{"formula": "titanium tungsten boride (Ti2WB2)", "case": "(100) thin film, thickness ≈ 9 Å, indices referred to the ordered cell, Sc substituted for the outermost Ti", "xc": "optB86b-vdW", "calculated band gap [eV]": 0.0}
{"formula": "V-Mo compound V4Mo", "sg": "R-3m", "case": "(0001) face, 17.4 Å thick film", "xc": "r²SCAN-L", "remark": "doubtful: it includes the strain energy of another functional's geometry", "specific surface energy [J/m^2]": 3.1}
{"formula": "BeCd3Te4", "sg": "I-42m", "xc": "r²SCAN+SOC", "remark": "doubtful: it includes the strain energy of another functional's geometry", "ΔEf [eV per atom]": -0.5}
{"formula": "Mo2Si3C5 (010)", "sg": "Imm2", "case": "22.9 Å thick film", "xc": "LDA", "calculated band gap [eV]": 0.0}
{"formula": "magnesium cadmium zinc sulfide (Mg3CdZn2S6)", "sg": "R3m", "case": "P at the S position (P_S) (site 5 of 6), 1 out of 18", "xc": "r²SCAN", "remark": "doubtful: the moment doesn't fit the electron count, so bands are partly filled on this k-mesh", "calculated maximum gap around the Fermi energy [eV]": 1.830, "calculated occupied-unoccupied gap [eV]": 0.000}
{"formula": "V3Ga2N", "sg": "P4132", "observed": "a = 6.62 Å (cubic)", "xc": "r²SCAN", "a-axis lattice constant [Å]": 6.557}
{"formula": "CaLaCo4Ge4", "sg": "P4/mmm", "case": "Sr substituting for La, 1 in 4", "xc": "GGA-PBEsol", "electronic density of states near the Fermi level (within about 0.4 eV) [states/eV per atom]": 0.672}
{"formula": "Ba-Au compound Ba2Au", "sg": "I4/mcm", "case": "(100) face, 7.8 Å thick film", "xc": "HSEsol", "remark": "doubtful: it includes the strain energy of another functional's geometry", "specific surface energy [J/m^2]": 0.2}